Calculated properties

MoTe<sub>2</sub>O<sub>7</sub> (Pmn2<sub>1</sub>) | r2SCAN+rVV10 | ΔE<sub>f</sub> -1.48 eV per atom
ScTiB4 (P6/mmm) | PBEsol | electron-phonon resistivity at 300 K 6.5 uOhm cm